Y4NiCu3 (P4/mmm, #123) by DFT (PBEsol) => bulk elastic modulus 82 GPa